Computed values

Calculations on a free-standing 0.76 nm thick (100) film of Rh (Fm-3m) (4 atomic layers, with 6.9 O atoms/nm² adsorbed in an ordered layer on the top face) with r2SCAN (remark: not checked against measurements; for the clean film: magnetic here, unlike the bulk, perhaps spuriously) yield an adsorption energy per O atom (against ½ O2, negative if bound, without zero-point energy) of -2.04 eV.
Calculations on B₂H₆ adsorbed on CH₃-terminated Si(111), with one CH₃ on each top Si atom (molecular adsorption, coverage 0.87 nm⁻²) with RPBE-D3//r2SCAN+rVV10 (remark: not checked against measurements) yield an adsorption energy (negative if bound) of -0.19 eV.
Calculations on the bond scission of adsorbed CH₃C(O)CHC(CH₂)O that gives CH₂C(O)CHC(CH₂)O* and H* on cobalt (0001) with r2SCAN+rVV10//rev-vdW-DF2 (remark: the same calculation in rev-vdW-DF2 missed its lab check) yield an activation barrier from the adsorbed reactant of 0.96 eV.
Calculations on N_O in theta-aluminium oxide (C2/m, #12) (energetically preferred configuration in each charge state) with HSE06 (remark: the supercell may bias an open shell's anisotropy; not checked against measurements) yield a transition level above the valence band top at a hydrostatic volume change of -1.5% (+1/0) of 1.294 eV, a transition level above the valence band top at a hydrostatic volume change of +1.5% (+1/0) of 1.342 eV, a transition level above the valence band top at -2% biaxial strain in the (001) plane (+1/0) of 1.001 eV, a transition level above the valence band top at +2% biaxial strain in the (001) plane (+1/0) of 1.591 eV, a transition level above the valence band top at -1% strain under uniaxial stress along [100] (+1/0) of 1.211 eV and a transition level above the valence band top at +1% strain under uniaxial stress along [100] (+1/0) of 1.422 eV.
With r2SCAN, we obtain for the (111) intrinsic stacking fault in aluminium nitride (AlN) (F-43m, #216) a fault energy of -165 mJ/m² and a fault energy before relaxation of -158 mJ/m².
With B3LYP-D4/C-PCM, we obtain for the first reaction intermediate formed when H₃PO₄ breaks the Si-N bond of Si(NH₂)₃-NHSi(CH₃)₃ (a model cluster for SiCN) in water (3 further explicit waters, etchant at 1 mol/L, associative path; at this point: adduct) a Si-N distance (bond to the leaving group) of 1.753 Å, a Si-O distance (new bond) of 1.923 Å and an angle between the new bond and the bond to the leaving group of 90 degrees.
With ωB97X-D3(BJ), we obtain for gaseous Ge(OMe)⁺ (singlet, cation of: methoxogermanium) a zero-point energy of 1.140 eV, a lowest harmonic wavenumber of 133 cm-1 and a highest harmonic wavenumber of 3211 cm-1.
With PBEsol, we obtain for Ga,Sc-codoped t-ZrO₂ (P42/nmc) with 3.12% Ga and 3.12% Sc on the cation sublattice and 1.56% of O sites vacant for charge compensation (no applied stress, one SQS realization with cell contents Zr₃₀GaScO₆₃) (remark: not checked against measurements) a mean optical permittivity of 5.52.
Calculations on an O atom (neighbours In at 2.13 Å (which has 6 O), In at 2.15 Å (6 O), In at 2.18 Å (5 O)) in In-Ga-Zn oxide (amorphous, 3:1:2 metal atomic ratio) (quenched structure 2, no defects, broadening of 1 eV, energy axis shifted so the ZnO peak matches experiment) with r2SCAN with a full core hole (remark: not checked against measurements; a learned potential made the glass) yield a peak cross-section of the O K-edge absorption (1st of 3 peaks) of 0.85 Mb, a peak cross-section of the O K-edge absorption (2nd of 3 peaks) of 0.71 Mb and a peak cross-section of the O K-edge absorption (3rd of 3 peaks) of 0.78 Mb.
Calculations on TiO₂:Lu,H (rutile, 1 Lu_Ti + 1 H_i in 8 f.u.) (lowest-energy configuration in the search, zero-stress geometry, symmetry P1, a ≤ b along the parent rutile axes) with PBEsol on r2SCAN+rVV10 geometries (remark: this method missed its lab check) yield an optical permittivity along a of 6.33, an optical permittivity along b of 6.39 and an optical permittivity along c of 7.20.
With r2SCAN+rVV10, we obtain for the band of the bend of OH bonded to Zn (mixed with the torsion of OH2 bonded to Zn; 4 modes per cell) on ZnO(10-10) (wurtzite, hydroxylated, terminal OH 3.0/nm², bridging OH 3.0/nm², H₂O 3.0/nm²) (cell area 1.3 nm²) a share of the named motion in the band of 80 %.
With r2SCAN with semicore states, we obtain for an O atom (bonded to 2 In and 1 Zn at 1.90 to 2.08 Å) in amorphous In-Ga-Zn oxide (In:Ga:Zn = 5:1:3) (defect-free, quenched sample 3) (remark: such values missed their lab check; a learned potential made the glass) a quadrupole coupling C_Q of ¹⁷O of 3.40 MHz.